DFT results

1. GeSn7 (P-43m), under uniaxial strain of +0.8% in the [110] direction: r2SCAN volume 33.8 Å³/atom